Calculated properties

With PBEsol, we obtain for orthorhombic Mg$_{4}$NiRhCo$_{2}$Sb$_{4}$ [I222] a formation energy per atom of -0.3 eV atom⁻¹. Calculations on a free-standing 2D crystal of trigonal VTaCSe$_{2}$ [P3m1] (2-layer-thick film) with rVV10 yield an energy of cleavage of 0.5 J m-2. Calculations on tetragonal RuO$_{2}$ (ruthenium oxide) [P4$_{2}$/mnm] with r²SCAN yield a DOS near E$_{F}$ (about ±0.4 eV) of 0.601 states/eV per atom. Calculations on a (100)-oriented tetragonal CeCuOTe surface [P4/nmm] (12.1-Å-thick slab) with PBEsol+SOC (remark: doubtful) yield a work function of 2.5 eV. With HSE06+BSE, we obtain for hexagonal CsBrF$_{2}$ [P6$_{3}$/mmc] an E$_{B}$ of the lowest-lying direct exciton of 3.826 eV. Calculations on Co substituting for V in beta-Zn2V2O7 [C2/m] (16.7% Co) with PBEsol yield a net spin magnetisation per cell of 3.999 μB and a largest single-site spin moment (m$_{max}$) of 2.312 μB. With LDA, we obtain for the (10-10) surface of Ti3AsSe3 [P63/m] (8.5 Å film) a calculated E$_{gap}$ of 0.0 eV. With r²SCAN, we obtain for a (100) slab of tetragonal BaSrBiF$_{2}$ (barium strontium bismuth fluoride) [I4mm] (8.2-Å-thick slab) (remark: doubtful: it includes the strain energy of another functional's geometry) an E$_{surf}$ of 0.7 J m-2. Calculations on a (11$\bar{2}$0)-oriented trigonal intermetallic SrAu$_{2}$Ga$_{2}$Sn surface [P$\bar{3}$m1] (4.5-Å-thick slab) with r2SCAN+SOC (remark: doubtful: it includes the strain energy of another functional's geometry) yield an E$_{surf}$ of 0.6 J m-2. Calculations on monoclinic Sc$_{3}$ZrO$_{6}$ (scandium zirconium oxide) [P2$_{1}$/m] with TASK yield a DOS near E$_{F}$ (about ±0.4 eV) of 0.069 states/eV per atom. Calculations on a (10$\bar{1}$0)-oriented trigonal intermetallic Rh$_{2}$Pt$_{7}$ surface [P$\bar{3}$1m] (4.1-Å-thick slab) with r²SCAN yield a mean nearest-neighbor separation of 2.599 Å, a film thickness (nucleus to nucleus) of 2.630 Å and a shortest nearest-neighbor distance of 2.419 Å. With r²SCAN, we obtain for a (10$\bar{1}$0)-oriented hexagonal intermetallic YbCd$_{2}$ surface [P6$_{3}$/mmc] (5.1-Å-thick slab) (remark: doubtful) a DOS near E$_{F}$ (about ±0.2 eV) of 1.517 states/eV per atom.